{"compound": "SiClI adsorbed on the (131) surface of C54-phase TiSi₂ with mixed Si/Ti termination (lattice parameters a < b < c)", "method": "optB88-vdW//rev-vdW-DF2", "remark": "the same calculation in rev-vdW-DF2 missed its lab check", "formation energy relative to HCl(g), SiH₄(g), HI(g) and H₂(g) [eV]": -3.84}
{"compound": "reaction RuH₂F₂(g) + e⁻ → RuH₂F⁺(g, rearranged) + F⁻(g) + e⁻", "method": "r2SCAN-D4//ωB97X-D3(BJ)", "remark": "not checked against measurements", "thermochemical onset at 0 K [eV]": 10.27}
{"compound": "reaction Rh(CH2CHCHCH2)Cp(g) + 47/2 H2O2(g) → Rh(s) + 9 CO2(g) + 29 H2O(g)", "method": "r2SCAN+rVV10//rev-vdW-DF2", "remark": "this method missed its lab check, putting depositions too far uphill", "reaction energy from total electronic energies [eV]": -76.51, "free energy of reaction, ΔGr, at 200 °C and a partial pressure of 1 bar for each gas [eV]": -85.57, "free energy of reaction, ΔGr, at 300 °C and a partial pressure of 1 bar for each gas [eV]": -87.37, "free energy of reaction, ΔGr, at 400 °C and a partial pressure of 1 bar for each gas [eV]": -89.12}
{"compound": "an interstitial O2 molecule in amorphous In-Ga oxide (In:Ga = 1:2)", "system": "charge -2, as a peroxide ion, with O bonded to Ga at 1.92 Å, and O bonded to Ga at 1.99 Å, Ga at 2.01 Å", "method": "r2SCAN", "remark": "a learned potential made the glass", "d_O–O [angstrom]": 1.471, "highest harmonic frequency from a partial Hessian of the defect atoms only [cm⁻¹]": 894, "mean q_Bader of that O [e]": -0.71}
{"compound": "CoSi", "space_group": "P213", "system": "O trapped at a vacancy of Si, O next to 1 Si and 3 Co", "method": "r2SCAN", "remark": "not checked against measurements", "binding energy of interstitial oxygen to the vacancy excluding ZPE (positive for attraction) [eV]": 2.09, "ZPE-corrected binding energy of interstitial oxygen to the vacancy (positive for attraction) [eV]": 2.12}
{"compound": "wurtzite AlN with Mg on 16.7% of the cation sites and Hf on 16.7% of the cation sites", "system": "stress-free, one quasi-random Al32Mg8Hf8N48 cell, lowest unconstrained path found for polarization reversal in 48 formula units", "method": "r2SCAN", "remark": "not checked against measurements", "barrier height for polarization switching [meV per formula unit]": 60.8}
{"compound": "amorphous In-Zn oxide (In:Zn = 5:1)", "system": "O atom (bonded to 4 In; 3.37 Å from the defect) at interstitial H (charge +1; as a hydroxyl; nearest metals In at 2.5 Å, In at 2.6 Å, In at 2.7 Å, In at 2.9 Å and In at 3.0 Å)", "method": "LAK on r2SCAN geometries", "remark": "such values missed their lab check; a learned potential made the glass", "C_Q(¹⁷O) [MHz]": -1.82}
{"compound": "low-cristobalite SiO₂ (101) facet terminated by single silanols at 4.9/nm²", "system": "surface O atom (bonded to H and Si, and to Hf of the adsorbate; level with the adsorbate-free surface's top heavy atom) beside the adsorbed product of the step O-Hf(NEtMe)3* + MeNH2 → O-Hf(NHMe)(NEtMe)2* + HNEtMe (earlier: Hf(NEtMe)4 binds at O-H and loses NEtMe as HNEtMe), coverage 0.61 per nm²", "method": "r2SCAN ΔSCF on r2SCAN+rVV10 geometries", "remark": "its lab check passed, but had no case like this; the product may have lower forms", "O 1s core-level binding energy (CLBE, from the surface's pre-adsorption vacuum level, aligned to one measured peak) [eV]": 538.97, "binding energy offset of the oxygen 1s photoemission peak from the substrate's own peak [eV]": 1.00, "O 1s core-level shift excluding final-state screening, relative to the same line of the substrate [eV]": 0.87, "O 1s final-state shift vs. the substrate line [eV]": 0.13}
{"compound": "Si-N cleavage reaction in silicon nitride wet etching by aqueous HF₂⁻ (model cluster SiF₃-NHSiH₃)", "system": "3 further explicit waters, etchant at 1 mol/L, associative path", "method": "ωB97M-V/SMD//B3LYP-D4", "remark": "this method missed its lab check; ωB97M-V's Si-N barriers are far below those from measured etch rates", "ΔG‡ at 25 °C (maximum rise in G from the reactants or any prior on- or off-path minimum) [kJ mol⁻¹]": 25.8, "decadic logarithm of the Eyring–Polanyi rate per bond in s⁻¹ at 25 °C with etchant at 1 mol dm⁻³": 8.3}
{"compound": "breakdown of CH₃C(CH₃)NCCH₂ already adsorbed on Ni/Si-terminated NiSi(111) into CH₃C(CH₃)NC* and CH₂*", "method": "r2SCAN+rVV10//rev-vdW-DF2", "remark": "not checked against measurements", "reaction energy E_rxn, non-interacting separate adsorbates [eV]": -0.32}
{"compound": "reaction (Cp)* → cyclo[CCHCHCHCH]* + H* on Si-terminated tetragonal MoSi2(112)", "method": "optB88-vdW//rev-vdW-DF2", "remark": "the same calculation in rev-vdW-DF2 missed its lab check; the surface itself rearranges", "transition-state energy relative to the adsorbed reactant [eV]": 1.52}
{"compound": "HF + Si(OH)(GeH₃)(SiH₃)₂ reaction yielding SiF(OH)(GeH₃)(SiH₃) + SiH₄ in water", "system": "undissociated molecules at 1 mol/L in pure water, no explicit solvent", "method": "ωB97M-V/SMD//B3LYP-D4", "remark": "checked against only a few measurements; the continuum hydrates HF too weakly", "ΔG at 25 °C [kJ mol⁻¹]": -135.4, "electronic reaction energy [kJ mol⁻¹]": -127.7}
{"compound": "surface reaction CH₂CCH(ads) + O(ads) → CHCCH(ads) + OH(ads) on Mo(110)", "method": "harmonic transition-state theory on RPBE//rev-vdW-DF2", "log10 of the forward rate constant in s⁻¹ at 200 °C, per site at unit coverages": -3.7, "log10 of the forward rate constant in s⁻¹ at 300 °C, per site at unit coverages": -0.8, "log10 of the forward rate constant in s⁻¹ at 400 °C, per site at unit coverages": 1.3, "log₁₀(k_−1/s⁻¹), reverse step, per site with θ = 1 for each reacting adsorbate, T = 300 °C": 7.3}
{"compound": "single Ne atom on freestanding graphene with a pore formed by removing one C₆ ring and replacing the 6 edge atoms with N", "system": "in its physisorption well", "method": "r2SCAN+rVV10", "d⊥ from the sheet midplane [angstrom]": 1.64, "lateral offset from the center of the defect [angstrom]": 0.01, "q_Bader(Ne) [e]": -0.01, "distance from the guest Ne to the nearest N atom in the sheet [angstrom]": 3.27, "displacement of the most displaced sheet atom [angstrom]": 0.00, "net spin magnetic moment μs [μ_B]": 0.00}
{"compound": "NiAl (nickel monoaluminide)", "space_group": "Pm3̄m", "system": "free-standing [100] nanowire (d = 2.14 nm), 88 atoms per repeat, as Al44Ni44, 300 K, current along the wire", "method": "RPBE on rescaled r2SCAN geometries", "remark": "not checked against measurements; the k-mesh may miscount a channel", "ballistic conductance at E − EF = -0.2 eV [G₀]": 37.9, "ballistic conductance at E − EF = -0.1 eV [G₀]": 41.4, "ballistic conductance at E − EF = +0.1 eV [G₀]": 39.6, "ballistic conductance at E − EF = +0.2 eV [G₀]": 39.4}
{"compound": "pristine Ir(111)", "system": "O atom (bonded to O, and to Ir of the surface; one of 2 alike) of intact adsorbed O3, coverage 0.98 per nm²", "method": "r2SCAN on r2SCAN+rVV10 geometries", "remark": "at best metastable, as a reacted form is lower", "atoms-in-molecules (AIM) charge on O in the ground state [e]": -0.38, "Bader charge of O with the core hole (hole charge included) [e]": -0.30, "extra electrons in the adsorbate's Bader volumes with the core hole relative to the ground state (overestimate of charge transfer)": 0.79}
{"compound": "eighth transition state in the aqueous cleavage of the Si-N bond of Si(NHSiH3)2F-NHSiH3 (a cluster model of silicon nitride) by water (helped by H3PO4)", "system": "3 further explicit waters, etchant at 1 mol/L, associative path; at this point: Si-N breaks", "method": "B3LYP-D4/C-PCM", "silicon–nitrogen separation along the bond to the leaving group [angstrom]": 2.591, "imaginary frequency magnitude [cm⁻¹]": 105}
{"compound": "LaAlO₃ perovskite", "system": "(110) film at 0% biaxial strain, space group C2/c, pseudocubic axes a ≤ b", "method": "PBEsol", "remark": "the same calculation in r2SCAN+rVV10 missed its lab check; its symmetry isn't settled; r2SCAN+rVV10 missed a lab check of how strain shifts anatase's soft mode", "soft-mode frequency (E ∥ a) [cm⁻¹]": 160, "soft-mode frequency along the b axis [cm⁻¹]": 160, "soft-mode frequency along the c axis [cm⁻¹]": 160, "soft-mode fraction of the ionic dielectric constant along a": 0.33, "b-axis soft-mode contribution normalized to the b-axis ionic dielectric constant": 0.33, "relative weight of the soft mode in the phonon part of the permittivity (E ∥ c)": 0.30}
{"compound": "the reaction SiF2I2* → SiFI2* + F* on Si-terminated NbSi2(10-12)", "method": "harmonic transition-state theory on r2SCAN+rVV10//rev-vdW-DF2", "remark": "the same calculation in rev-vdW-DF2 missed its lab check on barriers; a lower path, on which other bonds change too, may exist; DFT didn't follow the whole path", "log₁₀ of the forward rate constant kf (s⁻¹) at 200 °C": 4.8, "log₁₀ of the forward rate constant kf (s⁻¹) at 300 °C": 6.1, "log₁₀ of the forward rate constant kf (s⁻¹) at 400 °C": 7.0, "log₁₀(k_−1/s⁻¹), reverse step, per site with θ = 1 for each reacting adsorbate, T = 300 °C": -0.9, "reactive sticking coefficient at 300 °C (log10)": -6.6}
{"compound": "InCa", "space_group": "Pm3̄m", "system": "r2SCAN structure", "method": "PBEsol", "remark": "the lattice has imaginary phonons at 295 K in one or more functionals", "ballistic conductance per unit area across the (001) plane [×10¹⁵ S/m²]": 0.514, "ballistic conductance per unit area across the (110) plane [×10¹⁵ S/m²]": 0.625, "ballistic conductance per unit area across the (111) plane [×10¹⁵ S/m²]": 0.684}
{"compound": "Ti (titanium)", "space_group": "P6₃/mmc", "system": "Cu in solid solution", "method": "PBEsol on r2SCAN geometries", "remark": "the same calculation in r2SCAN missed its lab check on differences between solutes", "equilibrium activation energy for diffusion by the vacancy mechanism, relative to its most stable site [eV]": 3.01}
{"compound": "surface-bound SiCl₂I on PtSi (011) in the b < a < c axis setting, Si-terminated", "method": "rev-vdW-DF2", "remark": "this method missed its lab check", "formation energy relative to HCl(g), SiH₄(g), HI(g) and H₂(g) [eV]": -3.48}
{"compound": "the fcc Rh(111) / 15 atomic planes of Ta-terminated rock-salt TaN(111) / fcc Rh(111) junction", "system": "listed from the bottom up, matched at 4:3:4 surface cells, strained by up to 0.1%, each crystal's close-packed rows turned from the last one's by 30° then 30°, the two leads twinned", "method": "r2SCAN", "remark": "this method missed its lab check; an idealized interface; it has moments that may be an artifact; a lower structure may exist", "work of adhesion between the TaN and the upper Rh [J m⁻²]": 5.95}
{"compound": "Si₀.₅Ge₀.₅(100)-(2×1):Cl (one Cl per dimer atom)", "system": "etch step (*Ge)2(*GeCl)SiCl → the surface without it + SiCl2(g) (SiCl2 leaving, with its neighbour's Cl), at the Si that starts bonded to Cl at 2.04, Ge at 2.38, Ge at 2.39 and Ge at 2.46 Å, whose 2.39 Å bond breaks, whose 2.38 Å bond breaks, whose 2.46 Å bond breaks, 1.22 nm² cell", "method": "r2SCAN+rVV10", "remark": "this method missed its lab check on desorption; for the first to leave a perfect terrace; one random arrangement of the alloy", "reaction energy ΔE with the products at infinite separation [eV]": 4.22, "desorption energy of the gas-phase product [eV]": 0.76}
{"compound": "Ru₅Nb₃B₂", "space_group": "P4/mbm", "system": "r2SCAN structure", "method": "PBEsol", "⟨vF⟩ [×10⁵ m/s]": 4.46}
{"compound": "COOH* on Ru(0001) with C5H5 preadsorbed at 1.3 nm⁻²", "system": "1.59 nm² cell", "method": "rev-vdW-DF2", "d(O_ads–Ru_surf), shortest [angstrom]": 2.18, "d(C_ads–Ru_surf), shortest [angstrom]": 2.02, "longest oxygen-carbon bond length in the adsorbate [angstrom]": 1.35, "d(O–H) in the adsorbate [angstrom]": 0.98}
{"compound": "surface reaction Al(C₂H₅)₂(ads) + ScI₃(ads) → Al(C₂H₅)₂I(ads) + ScI₂(ads) on Al/Sc-terminated Al₃Sc(111)", "method": "harmonic transition-state theory on rev-vdW-DF2", "remark": "this method missed its lab check on barriers; an adsorbate has partly split; a lower path, on which other bonds change too, may exist", "log₁₀(k_−1/s⁻¹), reverse step, per site with θ = 1 for each reacting adsorbate, T = 300 °C": 7.8}
{"compound": "pseudomorphic Ru on Ag(111)", "method": "RPBE", "remark": "the same calculation in r2SCAN+rVV10 missed its lab check on wetting", "wetting energy per atom for monolayer 1 (relative to unstrained bulk metal, negative if wetting is favorable) [eV]": 1.90, "energy per atom to add ML 2, referenced to strain-free bulk metal [eV]": -0.12, "energy per atom to add ML 3, referenced to strain-free bulk metal [eV]": 0.30, "surface energy change Δγ at 1 ML, with the film metal referenced to its bulk [J m⁻²]": 3.96, "Eb per atom at 1 ML vs. free atoms (positive = bound) [eV]": 4.08, "energy per film atom to move the first monolayer from on top of the substrate to just below its top layer [eV]": -0.48}
{"compound": "Sn in place of one Co atom in the top plane of the ferromagnetic Co(0001) surface", "method": "BEEF-vdW on rescaled rev-vdW-DF2 geometries", "remark": "the same calculation in rev-vdW-DF2 missed its lab check on pure metals", "substitution energy (Sn taken from solid α-Sn, Co returned to ferromagnetic solid Co) [eV]": -1.10, "E_segr from a like site at 4.0 Å depth to this site (negative if exothermic) [eV]": -1.95}
{"compound": "gaseous MnO3⁻", "system": "singlet, anion of: manganese trioxide", "method": "ωB97X-D3(BJ)", "zero-point vibrational energy [eV]": 0.246}
{"compound": "gaseous HfClBr2", "system": "name: dibromochlorohafnium", "method": "ωB97X-D3(BJ)", "zero-point vibrational energy [eV]": 0.068}
{"compound": "clean W(110) vs. a-Si₃N₄, σ(NH₂) = 4.3 nm⁻², σ(NH) = 4.3 nm⁻²", "system": "initial uptake of tetrakis(tert-butoxo)hafnium after the inhibitor acetylacetone (enol) (100 Pa; a layer with a one-molecule gap in each cell wherever it stays), precursor at 10 Pa", "method": "transition-state theory on rev-vdW-DF2//r2SCAN+rVV10 (no better than guessing on published processes)", "remark": "this method missed its lab check on sticking probabilities; first steps on ideal surfaces, not a film's selectivity; one patch of a glass that a learned potential made; the slab has a lower form; this approach missed its lab check on selectivity; uptake on W(110) is rough", "log10 of the W(110)/Si₃N₄ uptake rate ratio at 150 °C": -3.5, "log10 of the W(110)/Si₃N₄ uptake rate ratio at 250 °C": -2.9, "log10 of the W(110)/Si₃N₄ uptake rate ratio at 350 °C": -2.5}